First-principles data

## cubic In4PN3 in No. 215
PBE+D3(BJ) results
B0: 104 GPa

## cubic SrTiO3 in Pm-3m
PET-OMAD-S+D3(BJ) (machine-learned potential) results
B0: 185 GPa
experiment: bulk modulus 174 GPa (perovskite, isotropic aggregate)

## rhombohedral Hf3Si3N8 in No. 166
PET-OMat-S+D3(BJ) (machine-learned potential) results
B0: 232 GPa

## cubic RuSi in No. 216
revPBE results
remark: doubtful: the cell is unstable against strain in DFT
B0: 126 GPa

## trigonal V6CN2 in No. 149
PET-MAD-S 1.6 (machine-learned potential) results
B0: 252 GPa

## rock-salt BaSe in Fm-3m
PET-OMat-S+D3(BJ) (machine-learned potential) results
B0: 38 GPa
experiment: bulk modulus 39.6 GPa (298 K, isothermal)

## CdZn2Se3 in P3m1
PBEsol results
B0: 60 GPa

## HfWTi2C4 in C2/m
SevenNet-0 (machine-learned potential) results
B0: 267 GPa

## hexagonal B2NP in No. 187
PBE+D3(BJ) results
B0: 90 GPa

## Ge-III
GFN1-xTB (tight binding) results
B0: 59 GPa
experiment: bulk modulus 76 GPa (Ge-III, st12, pressure derivative fixed at 5, compression)

## Pd
PBE results
B0: 169 GPa
experiment: bulk modulus 180.8 GPa (298 K, isothermal)

## monoclinic Al4Ni3Pt in No. 6
PBE results
B0: 154 GPa

## trigonal ZrWSSe3 in No. 156
GFN1-xTB (tight binding) results
remark: doubtful: it relaxed to a cell whose proportions differ from the given one's by over 8%
B0: 51 GPa

## Zn2AsBr in P3m1
PET-MAD-S 1.6 (machine-learned potential) results
B0: 30 GPa

## Cd3Zn2S3Se2 in Cm
Stillinger-Weber (force field) results
B0: 68 GPa

## trigonal ordered CuIn0.25Ga0.75O2 in No. 164
SevenNet-l3i5 (machine-learned potential) results
B0: 147 GPa